Simulation summary

amorphous HfO2 with 6.7×10¹⁴ OH/cm², (cyclopentadienyl)trimethoxohafnium adsorbed on a full inhibitor layer of butanethiol (bound by BuSH + OH* → C4H9S* + H2O; 3.3 per nm²), 1.19 nm² slab cell, gas phase at 10 Pa
functional: transition-state theory on r2SCAN+rVV10
remark: not checked against measurements; one patch of a glass that a learned potential made; with estimated vibrations
log₁₀ of the equilibrium fractional surface coverage of the undissociated molecule at 250 °C, reactions excluded: -8.1